Simulation summary

Calculations on cubic Ti3MnCo4 intermetallic [Im-3m] with Meep, on r2SCAN yield a dense L/S contrast of the mask of 92.3 % and a mask ΔBF between two pitches of 15.9 nm. Calculations on orthorhombic magnesium mercury telluride Mg2HgTe3 [Imm2] with DFT-r2SCAN yield a shear elastic modulus of 14 GPa and a Young's modulus E of 36 GPa.